clean surface of Al$_2$O$_3$ in the amorphous phase, surface Al atom (bonded to 4 O, and to O of the adsorbate; 1.1 Å below the adsorbate-free surface's top heavy atom) beside intact adsorbed acetic acid, adsorption density 0.90 nm⁻²; r2SCAN on r2SCAN+rVV10 geometries (remark: one small patch, and a learned potential made the glass; at best metastable, as a reacted form is lower); Bader charge of Al (ground state): 2.49 e; Bader charge of Al (with the core hole, counting its charge): 2.96 e